Calculated properties

anatase TiO2 with 2 Sb for Ti and 2 N for O in 8 formula units, lowest arrangement found, stress-free, space group Pmm2 by r2SCAN+rVV10 (remark: not checked against measurements) -> proportion of the valence band edge derived from nitrogen states 0.60, proportion of the valence band edge derived from oxygen states 0.32, Ti-projected weight of the conduction band edge 0.98